DFT (r2SCAN) run on NaCd2GaF8 (Cmmm, #65) finished: field gradient Vzz (Ga) = 3.65 ×10²¹ V/m², field gradient's asymmetry (Ga) = 0.44, quadrupole coupling size (Ga) = 15.1 MHz, highest NQR line (Ga) = 7.79 MHz
r2SCAN+rVV10 run on CuZn2AlTe4 (I-42m, #121) finished: field gradient Vzz (Te) = 12.7 ×10²¹ V/m², field gradient's asymmetry (Te) = 0.97
DFT (r2SCAN) run on Ti2AuGa (P4/mmm, #123) finished: field gradient Vzz (Ti) = 1.49 ×10²¹ V/m², field gradient's asymmetry (Ti) = 0.00, quadrupole coupling size (Ti) = 8.89 MHz, highest NQR line (Ti) = 1.91 MHz, field gradient Vzz (Ga) = -8.76 ×10²¹ V/m², field gradient's asymmetry (Ga) = 0.00
r2SCAN+rVV10 run on C14H10BrF3O4 (P-1, #2) finished: field gradient Vzz (Br) = 72.2 ×10²¹ V/m², field gradient's asymmetry (Br) = 0.06, quadrupole coupling size (Br) = 539 MHz, highest NQR line (Br) = 270 MHz
DFT (r2SCAN) run on Ti2CP (P63/mmc, #194) finished: field gradient Vzz (P) = -2.88 ×10²¹ V/m², field gradient's asymmetry (P) = 0.00
r2SCAN+U run on CaY2VO6 (P1) finished: field gradient Vzz (Ca) = 2.41 ×10²¹ V/m², field gradient's asymmetry (Ca) = 0.24, quadrupole coupling size (Ca) = 2.38 MHz, highest NQR line (Ca) = 0.506 MHz, field gradient Vzz (V) = 6.10 ×10²¹ V/m², field gradient's asymmetry (V) = 0.06
DFT (r2SCAN) run on Fe7GaN2 (Fm-3m, #225) finished: field gradient Vzz (Ga) = 0.00 ×10²¹ V/m², field gradient Vzz (N) = 0.00 ×10²¹ V/m²
r2SCAN+rVV10 run on CdSnSbAs (I212121) finished: field gradient Vzz (Cd) = -2.11 ×10²¹ V/m², field gradient's asymmetry (Cd) = 0.50, field gradient Vzz (Sn) = -3.11 ×10²¹ V/m², field gradient's asymmetry (Sn) = 0.63, field gradient Vzz (Sb) = -24.6 ×10²¹ V/m², field gradient's asymmetry (Sb) = 0.73
DFT (r2SCAN) run on La6Ir3As (P21/m, #11) finished: field gradient Vzz (As) = 3.53 ×10²¹ V/m², field gradient's asymmetry (As) = 0.31, quadrupole coupling size (As) = 26.5 MHz, highest NQR line (As) = 13.5 MHz
r2SCAN+rVV10 run on K2TlIrBr6 (R-3) finished: field gradient Vzz (K) = 0.84 ×10²¹ V/m², field gradient's asymmetry (K) = 0.00, quadrupole coupling size (K) = 1.23 MHz, highest NQR line (K) = 0.616 MHz, field gradient Vzz (Tl) = 4.58 ×10²¹ V/m², field gradient's asymmetry (Tl) = 0.00
DFT (r2SCAN) run on BaRh3Ga2 (P6/mmm, #191) finished: field gradient Vzz (Ga) = -8.44 ×10²¹ V/m², field gradient's asymmetry (Ga) = 0.00, quadrupole coupling size (Ga) = 34.9 MHz, highest NQR line (Ga) = 17.4 MHz
DFT (r2SCAN) run on LaRhPdGe2 (P4/nmm, #129) finished: field gradient Vzz (Pd) = -0.92 ×10²¹ V/m², field gradient's asymmetry (Pd) = 0.00, quadrupole coupling size (Pd) = 14.7 MHz, highest NQR line (Pd) = 4.42 MHz